Calculated properties

Compound; Space group; Case; Theory; Result
HfPd2Cu; Pmmn; (100) surface, 9.1 Å film; r2SCAN+SOC; density of states within about 0.2 eV of the Fermi level 0.486 states/eV per atom
TiTaZnC(11-20) surface; No. 160; thickness t = 4.6 Å; HISS+SOC; work function 3.60 eV
V4Rh(0 1 0) surface; No. 12; thickness t = 8.3 Å; PBEsol; density of states within about 0.2 eV of the Fermi level 1.192 states/eV per atom
PbSnSTe; Cm; -; r2SCAN+rVV10; formation energy -0.48 eV/atom